DFT results

ZrS(101) in I4_1md, S-terminated, with Zr beneath, from the bulk band edges / DFT-HSE06 / electron affinity: 3.7 eV
Nd3NaGeS7(11-20) in P6_3, terminated by a half layer of Na2Ge2S2, with 2 S beneath, from the bulk band edges / DFT-r2SCAN (remark: 4f levels left out) / electron affinity: 3.0 eV
Sr3Ta2O8 in C2/c, (110) surface, ending in SrO2 over O, from the bulk band edges / DFT-HSE06 / electron affinity: 0.1 eV
Be2Ge2AsP3(001) in C2, terminated by a half layer of As, with Be beneath, from the bulk band edges / DFT-HSE06 / electron affinity: 3.6 eV